Simulation summary

PBEsol gives substitutional Sc on the Zr site (ScZr) in HfZrTiPd4As4 (space group Pm) (1/4 substitution) a substitution energy E_sub of -0.24 eV.

PBEsol predicts that substitutional Pt on the Au site (PtAu) in L11-ordered AuCu (1/16 substitution) has a substitution energy E_sub of -0.26 eV.

PBEsol predicts that Al substituting for Mn in HMnNiO3 (space group Cmc21) (1 in 4) has a substitution energy E_sub of -3.13 eV.

PET-OMat-S (machine-learned potential) gives substitutional Cd on the Al site (CdAl) (site 1 of 3) in Sr2MgIn3Al4 (space group P-4m2) (1/16 substitution) a substitution energy E_sub of -0.16 eV.

r²SCAN gives Si substituting for Al (site 4 of 4) in Al7N2As5 (space group Cm) (1 in 14) a substitution energy E_sub of 1.25 eV.

SG4 gives substitutional In on the Mo site (InMo) in molybdenum diphosphide (MoP2) (space group Cmc2_1) (1/12 substitution) (remark: doubtful: it includes the strain energy of another functional's geometry) a substitution energy E_sub of 4.63 eV.

r²SCAN predicts that substitutional Au on the Ag site (AuAg) in La2AgCu (space group Pmn2_1) (1/8 substitution) has a substitution energy E_sub of -1.31 eV.

HSE06 gives substitutional Pt on the Si site (PtSi) in trichromium silicide (Cr3Si) (space group Pm-3n) (1/8 substitution) (remark: doubtful: it includes the strain energy of another functional's geometry) a substitution energy E_sub of 2.00 eV.